DFT results

| compound | space group | system | theory | remark | result |
|---|---|---|---|---|---|
| 2H-MoS2 | P63/mmc | interstitial C | r²SCAN+rVV10 with HSE06 band edges | a lower state may be missing | zero-phonon energy for electron capture at a centre of charge 0 0.79 eV; lattice reorganization energy λ (e⁻ capture, initial q = 0) 0.45 eV; average vibrational quantum for electron capture by a centre of charge 0 23 meV; lower limit on the Huang–Rhys factor for electron capture by a center of charge 0 19.9; classical barrier for nonradiative electron capture in the 0 charge state 0.06 eV |
| AlMe2Cl adsorbed on bare wurtzite ZnO(10-10) | - | coverage 0.75 per nm², intact | HSE06-D3//r²SCAN+rVV10 | not checked against measurements; at best metastable, as a reacted form is lower in r2SCAN+rVV10 | adsorption energy relative to ½ [AlMe2Cl]2 -2.28 eV |